First-principles data

1. AsGa2N in R3m, #160: WC average DOS within approximately ±0.2 eV of the Fermi level 0.142 states/eV per atom
2. fluorite-type nickel disilicide: WC average DOS within approximately ±0.2 eV of the Fermi level 0.297 states/eV per atom, average Fermi velocity 6.607 10⁵ m/s
3. Ru2Ga3 in I4/mmm, on the lattice of Ru2Al3: r²SCAN+D3(BJ) average DOS within approximately ±0.2 eV of the Fermi level 0.370 states/eV per atom
4. AgNa2Sn in F-43m, #216: r2SCAN meta-GGA average DOS within approximately ±0.2 eV of the Fermi level 0.392 states/eV per atom, average Fermi velocity 7.060 10⁵ m/s
5. CaY3 in Pmm2, #25: SCAN average DOS within approximately ±0.2 eV of the Fermi level 1.957 states/eV per atom, average Fermi velocity 2.083 10⁵ m/s, relative energy E_rel (reference: P-6m2 structure) 50.42 meV/atom
6. Al2InIr3 in P4/mmm, #123: LDA (VWN) average DOS within approximately ±0.2 eV of the Fermi level 0.289 states/eV per atom
7. HfTiAu2 in P4mm, -2.25% biaxial strain in the (001) plane: optPBE-vdW average DOS within approximately ±0.2 eV of the Fermi level 0.525 states/eV per atom, average Fermi velocity 4.474 10⁵ m/s, strain energy per atom 9.687 meV/atom, mean in-plane stress (negative in compression) -3.539 GPa
8. ScLaZnIn in F-43m: r2SCAN meta-GGA average DOS within approximately ±0.2 eV of the Fermi level 0.795 states/eV per atom, average Fermi velocity 3.208 10⁵ m/s, direction-averaged ω_p 3.280 eV, directionally averaged resistivity–mean free path product 18.14 10⁻¹⁶ Ω m²
9. Mg3Ir2RuIn3 in P-62m: MS-PBEl average DOS within approximately ±0.2 eV of the Fermi level 0.678 states/eV per atom
10. Ag2CaSn3 in P6/mmm, #191, on the lattice of BaAg2Sn3: BLYP average DOS within approximately ±0.2 eV of the Fermi level 0.468 states/eV per atom
11. CSi3 in P-3m1, #164, +2% uniaxial strain along [11-20]: HSE06 hybrid DFT average DOS within approximately ±0.2 eV of the Fermi level 0.109 states/eV per atom, strain energy per atom 2.826 meV/atom, uniaxial stress σ (positive in tension) 3.372 GPa
12. HfReSe2Te2 in P-6m2, #187: HSE06 hybrid DFT average DOS within approximately ±0.2 eV of the Fermi level 0.317 states/eV per atom
13. CGeNbZr in P-3m1, #164: r2SCAN meta-GGA average DOS within approximately ±0.2 eV of the Fermi level 0.369 states/eV per atom
14. Cu2InTa in Fm-3m, #225, +3% biaxial strain in the (110) plane, other dimensions held: DFT (PBEsol) average DOS within approximately ±0.2 eV of the Fermi level 0.521 states/eV per atom, average Fermi velocity 3.361 10⁵ m/s, strain energy per atom 27.75 meV/atom, mean in-plane stress (negative in compression) 9.158 GPa
15. Al5N4As in Imm2: r²SCAN+rVV10 average DOS within approximately ±0.2 eV of the Fermi level 0.089 states/eV per atom
16. AlCa2Sr in P4/mmm, #123: OFR2 average DOS within approximately ±0.2 eV of the Fermi level 0.881 states/eV per atom, average Fermi velocity 4.141 10⁵ m/s